Calculated properties

According to rVV10, monoclinic C4H6Te4 in P21/c has a volume of 16 Å³ per atom.
According to r2SCAN+D3(BJ), GaAl4Sb2As3 in I-4m2 has an energy of formation of -0.4 eV per atom.
At the MGGAC level, tetragonal AlIn2Se4 in I-4 (-1.5% biaxial strain in the (001) plane) shows a density of states within about 0.2 eV of the Fermi level of 0.350 states/eV per atom.
At the HSE06+D3(BJ) level, triclinic C2H18HgN2O12S2 in P-1 (at 1 GPa) shows a theoretical smallest direct gap of 5.471 eV and a hole mass (harmonic mean over directions) of 3.194 m_e.
According to PBEsol, hexagonal trinickel nitride has a density of states within about 0.2 eV of the Fermi level of 0.598 states/eV per atom.
At the LDA level, tetragonal InBa2O4 in I4/mmm shows a density of states within about 0.2 eV of the Fermi level of 1.188 states/eV per atom.
At the HSE06+D3 level, naphthalene (C10H8) shows a mean electron mass of 3.64 electron masses.
According to PET-OMat-S (machine-learned potential), rhombohedral GaRhV3Nb3 in R3 has a bulk modulus of 174 GPa.
According to PBEsol, Zn2PbAs3 in Cm (remark: doubtful: it relaxed to a cell whose proportions differ from the given one's by over 8%) has a volume of 25 Å³ per atom.
At the HSE06+D3 level, rhombohedral C3H12AlN in R3m (+2.4% biaxial strain in the (11-20) plane) shows a mean electron mass of 1.55 electron masses.
At the PET-OMat-S (machine-learned potential) level, triclinic Ca4K4AsP3 in P-1 shows a bulk modulus of 23 GPa.
At the HSE06 level, orthorhombic Pt3Ag2IrMo2 in Pmm2 (-2% uniaxial strain along [001]) shows a density of states within about 0.2 eV of the Fermi level of 0.673 states/eV per atom, an energy relative to the unstrained cell of 4.933 meV/atom and a uniaxial stress, positive in tension of -5.130 GPa.
At the r2SCAN+SOC level, trigonal PdFe5 in P-3m1 shows a density of states within about 0.2 eV of the Fermi level of 0.688 states/eV per atom, a largest spin moment on one atom of 2.974 μB and a largest orbital moment on one atom, in size of 0.056 μB.
According to LDA, V2W2S7Te in P3m1 (on the lattice of Nb2W2S7Te) has a net moment of 0.1 μB per atom.
According to SCAN, tetragonal calcium titanium trioxide in I4/mcm (remark: doubtful) has a hole mass (harmonic mean over directions) of 1.896 m_e.
According to HSE06+D3(BJ), trigonal ZrNb2Se4Te2 in P-3m1 has a theoretical band gap of 0.0 eV.
According to LDA, tetragonal CuAg in P4/mmm has a volume of 14 Å³ per atom.
According to PET-OMat-S (machine-learned potential), Mn2SiGe in P21 has a bulk modulus of 110 GPa.
According to optB88-vdW, monoclinic Mn6PdFe2 in C2/m (remark: not the ground state; doubtful) has a net moment of 0.2 μB per atom.
According to HSE06, trigonal Co2IrW2Si4 in P3m1 has an energy of formation of -0.1 eV per atom.
At the r²SCAN level, Hf8Ni4As3P in Cm (+1.5% biaxial strain in the (001) plane) shows a density of states within about 0.4 eV of the Fermi level of 0.615 states/eV per atom, an energy relative to the unstrained cell of 7.068 meV/atom and a mean in-plane stress, positive in tension of 4.294 GPa.
At the MACE-MPA-0 (machine-learned potential) level, NiCu4Al2 in I4mm shows an energy of formation of 0.0 eV per atom.
According to PBEsol, Sr2LiAuP2 in Pmm2 has an energy of formation of -0.9 eV per atom.
According to PET-OMAD-S+D3(BJ) (machine-learned potential), tetragonal AlLuZnS4 in I-4 has a lowest optical phonon at the zone centre (negative if imaginary) of 78.60 cm⁻¹.
At the PET-OMat-S (machine-learned potential) level, Co5PdAl6 in Cmmm (+1.5% uniaxial strain along [010], other dimensions held) shows an energy relative to the unstrained cell of 2.405 meV/atom and a uniaxial stress, positive in tension of 4.167 GPa.
At the HISS+SOC level, tetragonal Al4NiPtRu2 in P4mm (on the lattice of Ru2CoNiAl4) shows a density of states within about 0.2 eV of the Fermi level of 0.218 states/eV per atom.
At the r²SCAN level, orthorhombic InAu6Sb in Pmm2 (+3% uniaxial strain along [100]) shows a volume of 19 Å³ per atom.
At the PBEsol+DMFT level, trigonal VWSi3C5 in P3m1 shows a largest lasting moment of a d shell in the paramagnet of 0.135 μB, a largest instantaneous moment of a d shell of 1.690 μB and a mass enhancement of the quasiparticles of 1.088.
At the HSE06 level, Al2In2PAsSb2 in Amm2 shows a theoretical band gap of 0.8 eV.
At the TASK level, tetragonal Cu5Ta3 in P4/mmm (+2.4% biaxial strain in the (001) plane) shows a density of states within about 0.2 eV of the Fermi level of 0.831 states/eV per atom.
According to MACE-MPA-0 (machine-learned potential), orthorhombic WV2Ti in Immm has a lowest optical phonon at the zone centre (negative if imaginary) of 163.2 cm⁻¹.
According to PBEsol, tetragonal SnFe6Si in P4/mmm has an energy of formation of -0.1 eV per atom.